hydroxylated wurtzite ZnO(0001) (5.6 bridging OH/nm²), surface Zn atom (bonded to 3 O, and to O of the adsorbate; 1.3 Å below the adsorbate-free surface's top heavy atom) beside the adsorbed product of the step O-ZnEt* + H2O2 → O-Zn(OEt)* + H2O (earlier: ZnEt2 binds at O-H and loses Et as C2H6), surface concentration Γ = 0.92 nm⁻²; r²SCAN+rVV10 (remark: the slab has an unscreened polarization field; the product may have lower forms); shortest Zn-O bond distance: 1.96 Å; Zn-O bond length (max): 2.01 Å; Zn–O bond length to the adsorbate: 1.98 Å